Computed values

r2SCAN+U gives rhombohedral Mg3MnO4 (R-3m) a cell volume per atom of 9.7 Å^3/atom.
DFT (r2SCAN) predicts that a neutral osmium vacancy in orthorhombic Zr54Os17 (Immm) has a M_tot(with vacancy) − M_tot(pristine) of 0.00 μ_B.
r2SCAN+rVV10 predicts that rhombohedral MgSb2Te4 (R-3m) has a cell volume per atom of 31.3 Å^3/atom.
the study of doping limits (r2SCAN+rVV10, against HSE06's band edges) predicts that orthorhombic Ca2Ge has an n-type doping limit (E_CBM − E_F) of -0.608 eV and a Fermi-level limit for hole doping, measured upward from the top of the valence band of -0.72 eV.
RPBE predicts that the (110) face of L21 Ni2HfGa (remark: on (110), with the saddle 0.17 eV below the gas) has a dissociative adsorption barrier of gas-phase NH3 (RPBE) of 0.00 eV.
DFT (r2SCAN) gives monoclinic Y(SeH)2Br (P21/m) a rigidity modulus of 8 GPa and an elastic modulus (E) of 22 GPa.
r2SCAN+D4 predicts that the (10-2) face of monoclinic Bi3SbS6 (P21/m) has a valence band maximum below the vacuum level of 5.45 eV.
DD-r2SCANH with spin-orbit coupling gives orthorhombic AgZnInSe3 (C2221) an excess of the smallest direct bandgap over the fundamental bandgap at the DD-r2SCANH level of 0.00 eV.